elementary step CH₂C(O)CHC(CH₂)O* + O* → CH₂C(O)CHC(CH)O* + OH* on Ru(0001)
functional: r2SCAN+rVV10//rev-vdW-DF2
remark: not checked against measurements
surface reaction energy ΔE, each adsorbate in its own cell: 1.23 eV

CHCC* → CCC* + H* on Mo(111)
functional: rev-vdW-DF2
remark: not checked against measurements
surface reaction energy ΔE, each adsorbate in its own cell: 0.58 eV

a-SiO₂ (4.1 OH/nm²), reaction O-H* + SiH2I2 → O-SiH2I* + HI, surface cell area 1.45 nm²
functional: ωB97M-V//r2SCAN+rVV10
remark: not checked against measurements; one patch of a glass that a learned potential made; the slab has a lower form
E(adsorbed products) − E(separated reactants): -0.66 eV
net reaction energy with reactants and products at infinite separation: -0.48 eV
energy of desorption of the volatile product: 0.18 eV

β-Si3N4(0001) with 6.0 OH and 6.0 NH per nm², reaction O-H* + Ru(PhEt)(Et-chd) → O-Ru(Et-chd)(PhEt·H)* (Ru(PhEt)(Et-chd) = (1-ethyl-1,4-cyclohexadiene)(ethylbenzene)ruthenium), 1.50 nm² cell
functional: ωB97M-V//r2SCAN+rVV10
remark: not checked against measurements; the slab has a lower form
E(adsorbed products) − E(separated reactants): -0.29 eV

BHF* → BF* + H* on Ir(211)
functional: r2SCAN+rVV10//rev-vdW-DF2
remark: not checked against measurements
surface reaction energy ΔE, each adsorbate in its own cell: -1.85 eV

clean TiN(100), reaction benzaldehyde → C7H6O* (in which its C bonds to the surface's N), surface cell area 1.16 nm²
functional: RPBE//r2SCAN+rVV10
remark: not checked against measurements
E(adsorbed products) − E(separated reactants): 0.56 eV

elementary step CHC* + O* → C2* + OH* on Rh(211)
functional: optB88-vdW//rev-vdW-DF2
remark: not checked against measurements
surface reaction energy ΔE, each adsorbate in its own cell: 0.31 eV

vitreous LaAlO₃, reaction La-O + H2O → La-OH + H-O of one molecule with one La-O bond, for cleavage of one typical La–O bond of length 2.67 Å, La center bound to 7 O, departing O bound to 1 Al and 3 La, angles at O of 100°, 102° and 103° to the bond
functional: r2SCAN on r2SCAN+rVV10 geometries
remark: the same calculation in r2SCAN+rVV10 missed its lab check on reaction energies; a learned potential made the glass; other bonds change too; the search is unsure in glasses with a metal; the molecule falls apart with no barrier; includes a lasting rearrangement of the glass
ΔE_rxn (vs. free molecule + empty glass, negative = favourable): -0.08 eV

reaction Ta(N(CH3)2)(NH2)* → Ta(N(CH3)2)* + NH2* on N-terminated ε-TaN(10-11)
functional: r2SCAN+rVV10//rev-vdW-DF2
remark: this method puts whole depositions too far uphill
surface reaction energy ΔE, each adsorbate in its own cell: -0.07 eV